We ran PBEsol ΔSCF on r2SCAN+rVV10 geometries on a C atom (in C4H12N, which has no bond to the surface; bonded to 3 H and C; 2.0 Å below the adsorbate-free surface's top heavy atom) of reacted HNEt2 (turned into C4H12N (with H from the slab, with no bond to the surface)) on amorphous SiO2 with 4.1 OH per nm² (coverage 0.69 per nm²) (remark: its lab check passed, but had no case like this; one small patch, and a learned potential made the glass; the surface is metastable, as it has a lower form; other products may be lower) and found that its EB(C 1s) (adsorbate-free surface E_vac = 0, calibrated to one experimental line) is 290.33 eV.